Calculations on AgAl5Se8 (C2) with r²SCAN yield a shear modulus of 22.4 GPa, a Young's modulus of 57.0 GPa, a Poisson ratio of 0.27, a density of 4.17 g/cm³, a hydrostatic bulk modulus of 41.4 GPa and a universal anisotropy index of 0.85.